Calculated properties

compound, case, functional, remark, result
"OH-terminated a-SiO2, 4.1 OH/nm²", "etch step (*O)2Si(OH)2 + HF(g) → (*O)SiF(OH)2 + *OH (HF breaking the Si-O back bond, with a neighbouring group of the surface as the proton's relay), Si site, starting Si-O bonds (Å): 1.60, 1.63, 1.64, 1.64, cell 1.45 nm²", HSE06-D3(BJ)//r2SCAN+rVV10, "r2SCAN+rVV10 missed its lab check on barriers; one patch of a glass that a learned potential made; one site of one small amorphous model; the surface is metastable, as it has a lower form", "energy barrier from the adsorbed state 2.15 eV; energy of the TS referenced to the separated reactants 1.58 eV; Eb,rev 2.08 eV"
otherwise clean Si(001)-2×1, "reaction PH2* → PH* + H* (decomposition of an adsorbed fragment; the group's H moves to a surface Si atom that is three or more bonds from its site, and its P atom bonds to a surface Si atom that is bonded to its site) at neighbouring atoms of two dimers in one row (Si-PH2 and Si-H), 2.36 nm² cell", r2SCAN+rVV10, "a state with two lone dangling bonds may have a lower, spin-polarized form; the reference surface isn't in its lowest form", new H-Si bond length in the product 1.49 Å; new P-Si bond length in the product 2.28 Å